Simulation summary

Calculations on BeZn$_2$S$_3$ [Imm2, #44] (at 6 GPa) with LDA yield a lowest ω$_{opt}$(Γ) (< 0 if imaginary) of 89.30 1/cm, a mean high-frequency relative permittivity of 6.017 and an orientationally averaged refractive index in the long-wavelength limit of 2.453. Calculations on LiIn$_3$As$_2$Te$_2$ [P$\bar{4}$m2, #115] with r²SCAN yield a lowest ω$_{opt}$(Γ) (< 0 if imaginary) of 38.47 1/cm. Calculations on HgZn$_3$Se$_4$ [P$\bar{4}$3m, #215] with r²SCAN yield a lowest ω$_{opt}$(Γ) (< 0 if imaginary) of 37.90 1/cm and a signed birefringence (n$_ε$ − n$_ω$) of 0.000. With GGA-PBEsol, we obtain for In$_3$Ga$_2$P$_3$As$_2$ [Imm2, #44] (-1% biaxial strain in the (001) plane) a lowest ω$_{opt}$(Γ) (< 0 if imaginary) of 47.43 1/cm. With r²SCAN, we obtain for monoclinic HfMo$_2$O$_8$ [C2/c, #15] (+2% biaxial strain in the (001) plane, other dimensions held) a lowest ω$_{opt}$(Γ) (< 0 if imaginary) of 69.05 1/cm. With HSE03, we obtain for RbCsO$_6$ [Cmmm, #65] a lowest ω$_{opt}$(Γ) (< 0 if imaginary) of 26.00 1/cm. Calculations on Y$_3$RuZn$_2$ [P4/mmm, #123] with GGA-PBEsol yield a lowest ω$_{opt}$(Γ) (< 0 if imaginary) of 72.95 1/cm. Calculations on Sr$_2$Pd [I4/mmm, #139] with MACE-MPA-0 (machine-learned potential) yield a lowest ω$_{opt}$(Γ) (< 0 if imaginary) of 48.20 1/cm.